DFT results

At the r2SCAN level, amorphous InGaZnO$_4$ with one O atom replaced by N (charge 0, with N bonded to Ga at 1.93 Å, Zn at 1.99 Å, In at 2.17 Å) (remark: a learned potential made the glass) shows a Bader charge of that N of -1.13 e.

At the ωB97X-D3(BJ) level, gaseous Fe(CO)3(NCMe) (name: (acetonitrile)tricarbonyliron) shows a Fe-C distance (center to ligand) of 1.840 Å, a Fe-N distance of 2.005 Å, a C-Fe-C angle of 98 degrees and a C-Fe-N angle of 119 degrees.

At the ωB97M-V/C-PCM//B3LYP-D4 level, the aqueous cleavage of the Si-Si bond of SiH-Si at a corner of a ten-atom cage cut from silicon and capped with H, as on a (111) face (a cluster model of silicon) by water (3 further explicit waters, in pure water, associative path) (remark: this method missed its lab check; in ωB97M-V/SMD it lies below a neighboring minimum, so is no barrier from that side) shows a Gibbs energy of the first transition state relative to the separated reactants (Si-O forms and 2 H transfers, 25 °C) of 127.5 kJ/mol and a Gibbs energy of the third transition state relative to the separated reactants (2 H transfers, 25 °C) of 139.4 kJ/mol.

According to r2SCAN on r2SCAN+rVV10 geometries, a surface Ir atom (bonded to 9 Ir, and to C of the adsorbate; 1.1 Å below the adsorbate-free surface's top heavy atom) beside the adsorbed product of the step RuCp2 → C10H9Ru* + H* (RuCp2 dissociates at a C-H bond of a ring) on Ir(111), with a quarter layer of O in fcc hollows (2×2) (coverage 0.98 per nm²) (remark: the product may have lower forms) has a Bader charge of Ir (ground state) of 0.10 e and a Bader charge of Ir (with the core hole, counting its charge) of -0.08 e.